Calculated properties

Task: estimate the r²SCAN result for In on Al's site near the interface of amorphous Al2O3 on amorphous In3GaZn2O8 (2.0 Å into the amorphous Al2O3 from interface 2, at a site bonded to 4 O) (remark: one site in one model; shallow levels aren't counted).
Answer: only stable charge state within the gap of amorphous In3GaZn2O8 0.00 e